Calculated properties

clean Ru(0001), reaction RuCp2 → C10H9Ru* + H* (by C-H scission; RuCp2 = bis(cyclopentadienyl)ruthenium) at a full inhibitor layer of (dimethylamino)trimethylsilane (bound by SiMe3(NMe2) → SiC5H14N* + ½ H2; 1.9 per nm²), 10 Pa gas pressure, 1.57 nm² cell by transition-state theory on r²SCAN+rVV10 (remark: not checked against measurements; an unconfirmed saddle; assumes that the H is carried off; the inhibitors move aside, over an unknown barrier; with estimated vibrations) -> log10(net TOF / s⁻¹) at 150 °C, without competing reactions 4.2, log10(net TOF / s⁻¹) at 250 °C, without competing reactions 4.2, log10(net TOF / s⁻¹) at 350 °C, without competing reactions 4.0
cristobalite-like GeSe$_2$ in I$\bar{4}$2d, vanadium at the Ge position by r²SCAN+rVV10 -> minimum V–Se interatomic distance in charge state -3 2.42 Å, distance of the V atom from the lattice site, charge -3 0.52 Å
Ru(cyclo[CH2CHCHCHCHCH])(CO)3 adsorbed on Ru/Si-terminated CsCl-type RuSi(110) by optB88-vdW//rev-vdW-DF2 (remark: the same calculation in rev-vdW-DF2 missed its lab check) -> E$_f$ (vs. Ru(s), CH$_4$(g), H$_2$O(g), H$_2$(g)) 10.20 eV
amorphous SiO$_2$ surface bearing 4.1 OH groups per nm², reaction O-H* + Hf(MeCp)2Me2 → O-Hf(MeCp)2Me* + CH4 (Hf(MeCp)2Me2 = dimethylbis(methylcyclopentadienyl)hafnium) at a full inhibitor layer of acetic acid (bound by AcOH + OH* → C2H3O2* + H2O; 3.4 per nm²), 10 Pa gas pressure, 1.45 nm² cell by transition-state theory on r²SCAN+rVV10 (remark: not checked against measurements; one patch of a glass that a learned potential made; the slab has a lower form; with estimated vibrations) -> log10 of the pre-exponential factor for the reaction from the adsorbed state in s⁻¹ at 250 °C 12.3, log10[k(250 °C)/s⁻¹] for the adsorbed precursor state reacting -2.6
amorphous InGaZnO4 of low density (5.24 g/cm³), O atom (bonded to 1 In, 1 Ga and 2 Zn; 3.99 Å from the defect) at interstitial H (charge -1; as a hydroxyl; nearest metals Zn at 2.7 Å, In at 2.8 Å, Ga at 2.8 Å, In at 3.0 Å and Zn at 3.1 Å) by r²SCAN (remark: such values missed their lab check; a learned potential made the glass; metals trap two of the electrons, and in HSE06 such forms are almost never as stable as charge +1; includes a lasting rearrangement of the glass) -> ¹⁷O quadrupolar coupling constant C_Q 1.41 MHz, η$_Q$ 0.84
rhombohedral YOF, Na at the Y position ($\mathrm{Na_{Y}}$) by r²SCAN with HSE06 band edges (remark: a charge may not be stable; the host's gap may be too narrow; the carriers probably lie mostly on the host's atoms) -> (0/1-) defect level above the top of the valence band 1.60 eV, (0/1-) defect level below the bottom of the conduction band 5.04 eV, (1-/2-) defect level above the top of the valence band 1.71 eV, (1-/2-) defect level below the bottom of the conduction band 4.93 eV
C$_2$H$_2$ adsorbed on (111)-oriented NiSi with Ni/Si termination after predeposition of 13.0 Si atoms/nm², A = 1.16 nm² by rev-vdW-DF2 -> minimum bond length from adsorbed-species carbon to surface silicon 1.88 Å, longest C–H bond in the adsorbed species 1.11 Å, C–C bond length in the adsorbate 1.54 Å
free-standing rutile (P42/mnm) TiO$_2$(001) slab with 10 cation layers, (2×2) cell, 4 HCl(ads)/84 Å² on each side by LDA on r²SCAN+rVV10 geometries (remark: not checked against measurements) -> surface energy γ (mean of both faces, relative to the crystal and free HCl at 0 K) 0.12 J/m2, adsorption energy per HCl relative to the bare film (negative if favorable) -1.928 eV
reaction Ru(acac)2(CO)2(g) + 8 AlH3(N(CH3)3)(g) → RuAl6(s) + 2 AlH2(acac)(g) + 8 N(CH3)3(g) + 2 CO(g) + 10 H2(g), acac: acetylacetonate by optB88-vdW//rev-vdW-DF2 (remark: this method missed its lab check, putting depositions too far uphill) -> electronic contribution to the reaction energy -1.27 eV, ΔG at 200 °C with each gas at 1 bar -9.76 eV, ΔG at 300 °C with each gas at 1 bar -11.39 eV, ΔG at 400 °C with each gas at 1 bar -13.02 eV
clean Cu(111), inhibitor layer of phenol (bound by phenol → C6H5O* + ½ H2), supercell area of 1.48 nm² by RPBE//r²SCAN+rVV10 (remark: r2SCAN+rVV10 missed its lab check on layers' densities and losses; the full layer is bonded otherwise than a lone molecule) -> coverage-dependent reaction energy per added molecule (4 to 4.7 molecules per nm²) -0.06 eV, coverage-dependent reaction energy per added molecule (4.7 to 5.4 molecules per nm²) 3.36 eV
Ir(111) slab with a p(2×2) array of O adatoms in threefold fcc positions (¼ monolayer), N atom (bonded to 2 C and Si; one of 3 alike) of intact adsorbed SiH(NMe2)3, adsorbate coverage of 0.98 per nm² by r²SCAN+rVV10 (remark: at best metastable, as a reacted form is lower) -> d(N–C) 1.45 Å, d(N–Si) 1.69 Å, height relative to the topmost heavy atom of the surface before adsorption 2.7 Å
Si(111), with one H on each top Si atom, etch step (*Si)GeCl3 → *SiCl + GeCl2(g) (GeCl2 leaving), 1.15 nm² cell by HSE06-D3(BJ)//r²SCAN+rVV10 with a ωB97M-V cluster correction (remark: r2SCAN+rVV10 missed its lab check on barriers) -> reaction barrier height 1.26 eV, activation energy of the reverse reaction starting from the adsorbed products 0.98 eV
4H-SiC in P63mc, Cl on C's site, on the hexagonal site of C, net spin 1 μB at charge 0 and 0 μB at charge -1 by HSE06 -> mass-weighted structural difference ΔQ = (Σ m$_i$ ΔR_i²)^½ between charge states 0 and -1 1.02 amu^½ Å, ΔR$_{max}$ between charge states 0 and -1 0.13 Å
a-InGaZnO (In:Ga:Zn = 2:1:2), In atom (bonded to 6 O at 2.12 to 2.26 Å), defect-free quenched configuration #3 by HSE06 on r²SCAN geometries (remark: such values missed their lab check, which had only other elements; a learned potential made the glass) -> C_Q (e²qQ/h) of ¹¹⁵In -89 MHz
gas-phase reaction TeH(OEt) → TeH(OH) + C2H4 by ωB97M-V//PBE0-D3(BJ) (remark: not checked against measurements) -> molar enthalpy of reaction, Δ_rH_m, at 298 K 62.1 kJ/mol, Δ$_r$G (298 K, 1 bar) 17 kJ/mol, Δ$_r$G (500 K, 1 bar) -15 kJ/mol, Δ$_r$G (700 K, 1 bar) -46 kJ/mol
thermal ALD cycle RhCp(CO)2/purge/HCOOH/purge for Rh growth on Rh(111), doses: 10 Pa for 2 s then 100 Pa for 10 s, with 5 s purges by a mean-field microkinetic model on optB88-vdW//rev-vdW-DF2 (worse than guessing on published processes) (remark: this model missed its lab check; the model has no sink for the precursor's carbon, so any that stays limits growth; no growth of Rh, with solid C favoured; that may be false, as this functional puts deposition too far uphill; not yet steady) -> net areal density of Rh atoms added per cycle at 100 °C 0.10 atoms/nm²
clean (110) surface of NiAl, C atom (bonded to 2 H, N and C; one of 2 alike) of intact adsorbed SiH3(NEt2), adsorbate coverage of 1.08 per nm² by r²SCAN ΔSCF on r²SCAN+rVV10 geometries (remark: not checked against measurements) -> initial-state part of the C 1s shift (relative to C bonded to 2 H, N and C in gaseous SiH3(NEt2), after adding the adsorbate-free surface's work function) 1.38 eV
the reaction Mo(CH2CCH2)* → Mo* + CH2CCH2* on Mo(321) by rev-vdW-DF2 (remark: this method missed its lab check) -> intrinsic activation energy of the surface step, from the adsorbed reactant 0.85 eV
alpha-Al$_2$O$_3$ in R$\bar{3}$c, interstitial Ir atom ($\mathrm{Ir_{i}}$), total magnetic moment 0 μB for q = +3 and 1 μB for q = +2, metastable configuration at q = +2 by HISS (remark: the same atoms are lower as another defect; this method missed its lab check) -> (3+/2+) defect level above the top of the valence band 5.28 eV, (3+/2+) defect level below the bottom of the conduction band 4.16 eV
Fe replacing Ga, with added H, close to the interface of the a-SiO$_2$/a-InGaZnO$_4$ heterostructure, model no. 2, 4.1 Å deep in a-InGaZnO$_4$, measured from interface 1 by r²SCAN (remark: one site in one model; an unsure charge correction; not checked against measurements) -> energy released on binding a free H atom, with the Fermi level at the valence-band maximum of amorphous InGaZnO$_4$ 4.79 eV
bare C54-phase TiSi$_2$(001), surface Si atom (bonded to Si and 4 Ti, and to Hf of the adsorbate; 0.2 Å above the adsorbate-free surface's top heavy atom) beside intact adsorbed HfCp(NMe2)3, adsorbate coverage of 0.64 per nm² by r²SCAN on r²SCAN+rVV10 geometries (remark: the thin slab distorts; the surface is metastable, as it has a lower form; partly dissociated, with a bond stretched by over 18%) -> ground-state QTAIM charge of Si -0.73 e, QTAIM charge of Si in the presence of the core hole, including the hole's charge -1.15 e
gaseous Sn(nBu)Cl3, name: butyltrichlorotin by ωB97M-V without VV10//ωB97X-D3(BJ) -> μ 3.89 D
surface step TiI4* + SiH3* → TiI3* + SiH3I* on the Si/Ti-terminated (0001) face of Ti5Si3 by rev-vdW-DF2 (remark: the program warned about an electronic state) -> transition-state Ti–I bond length for the bond being broken 4.39 Å, I···Si distance in the TS geometry (bond making) 2.61 Å, transition-state imaginary-mode wavenumber with immobile slab atoms, sign dropped 31 cm^-1, Q$_{ads}$^TS (Bader, net) -1.35 e, ΔE$_{ZPE}$‡ for the forward reaction 0.00 eV
clean W(110), MoF6 adsorbed on a full inhibitor layer of pyridine (bound by pyridine → C5H4N* + ½ H2; 4.7 per nm²), less one molecule per cell,, supercell area of 1.48 nm² by r²SCAN+rVV10 (remark: it binds more strongly between the inhibitors; the adsorbed precursor is ionized, so this holds only at about one per cell) -> d$_{min}$(F_molecule–H_inhibitor) 2.19 Å, height of the precursor's Mo relative to the undisturbed layer's topmost non-H atom 1.4 Å, q$_{Bader}$ of the adsorbed molecule -0.95 e
zircon-type HfSiO$_4$, interstitial B atom ($\mathrm{B_{i}}$) by HSE06 (remark: a lower state may be missing; this method missed its lab check) -> maximum stable charge state, q$_{max}$ 3 e, lowest stable charge state -3 e
gas-phase dissociation AlMe2(O2CH) → AlMe(O2CH) + CH3 by r²SCAN-D4//ωB97X-D3(BJ) (remark: not checked against measurements) -> bond dissociation energy D_0 3.42 eV
amorphous In-Ga-Zn oxide (In:Ga:Zn = 3:2:1) by r²SCAN (remark: a learned potential made the glass) -> ε$_∞$ 4.14, density 6.15 g/cm³
single gas-phase pair of neutral Mg atoms, ΔE = E$_{pair}$ − ΣE_atom, lowest electronic state identified by scalar-relativistic PBE0 (remark: not checked against measurements) -> V(r = 2.4 Å) 1.025 eV, V(r = 2.6 Å) 0.496 eV, V(r = 2.8 Å) 0.189 eV, V(r = 3 Å) 0.020 eV, V(r = 3.25 Å) -0.078 eV
the third transition state in the aqueous cleavage of the Si-C bond of SiF3-CH3 (a cluster model of a low-k organosilicate) by HF, 6 further explicit waters, etchant at 1 mol/L, associative path; at this point: Si-C breaks and H transfer by ωB97M-V/SMD//B3LYP-D4 -> WBI of the Si–C bond to the leaving group 0.38, IAO-derived charge of the silicon center 1.96 e, IAO atomic charge on the departing C atom -0.94 e
the gas-phase reaction BiMe2(NCO) → BiMe2 + NCO by PBE0-D3(BJ) (remark: not checked against measurements) -> BDE at 298 K 309.6 kJ/mol, entropy of reaction at 298 K and 1 bar 154 J/(mol K)
gas-phase dissociative electron attachment e⁻ + AlHPh → AlPh⁻ + H by PBE0-D3(BJ)//ωB97X-D3(BJ) (remark: not checked against measurements) -> reaction threshold energy from thermochemistry at 0 K 1.59 eV
one Mo atom on a free-standing 1H-WS$_2$ monolayer with a top-bottom S vacancy pair at the closest possible separation, adatom binding site, substrate supercell of 79 atoms by HSE06+rVV10 on r²SCAN+rVV10 geometries -> highest occupied level relative to vacuum on the atom side -5.64 eV, E$_{LUMO}$ vs. vacuum level on the side with the atom -3.90 eV